DFT results

compound; symmetry; case; theory; result; measured
alpha-NaAlO2; -; -; HSE06+BSE; "Eb (lowest direct exciton) 0.704 eV; lowest dipole-allowed exciton energy 6.224 eV; n_BSE(589 nm) 1.733"; NaAlO2 (Pna21): refractive index 1.566 (at 589 nm)
KScCdF6; P312; -; HSE06+BSE; "Eb (lowest direct exciton) 2.285 eV; lowest dipole-allowed exciton energy 5.072 eV; n_BSE(589 nm) 1.524"; -
monoclinic RbC2N2Br; C2/m, #12; -; G0W0+BSE; "Eb (lowest direct exciton) 3.121 eV; lowest dipole-allowed exciton energy 6.169 eV; n_BSE(589 nm) 1.560"; -
trigonal MgCO3; P321, #150; -2% uniaxial strain along [0001]; G0W0+BSE; "Eb (lowest direct exciton) 2.980 eV; lowest dipole-allowed exciton energy 7.268 eV; n_BSE(589 nm) 1.652"; unstrained MgCO3 (trigonal): refractive index 1.7 (at 589 nm, higher of two listed values)
monoclinic PNO2F6; C2/m, #12; at 1 GPa; HSE06+BSE; "Eb (lowest direct exciton) 3.174 eV; lowest dipole-allowed exciton energy 3.724 eV; n_BSE(589 nm) 1.481"; -
hexagonal RbBrF2; P63/mmc, #194; +2% biaxial strain in the (0001) plane, other dimensions held; HSE06+BSE; "Eb (lowest direct exciton) 3.803 eV; lowest dipole-allowed exciton energy 3.137 eV"; -
orthorhombic BN; Fmm2, #42; at 0.5 GPa; G0W0+BSE; "Eb (lowest direct exciton) 0.719 eV; lowest dipole-allowed exciton energy 5.882 eV; n_BSE(589 nm) 2.103"; "BN (cubic, F-43m) at ambient pressure: refractive index 2.12; BN (hexagonal, P63/mmc) at ambient pressure: exciton binding energy 130 meV"
RbSrCO3F; P-6m2; -; HSE06+BSE; "Eb (lowest direct exciton) 2.026 eV; n_BSE(589 nm) 1.613"; -